InGa2PBi2 (P3m1) / PBEsol / lowest zone-center optical phonon frequency (negative if imaginary) 20.78 cm^-1
Cs2SrPb2Se4 (C2/m), (001) in-plane biaxial strain of -1.5%, no out-of-plane cell relaxation / PBEsol / calculated band-gap energy 1.1 eV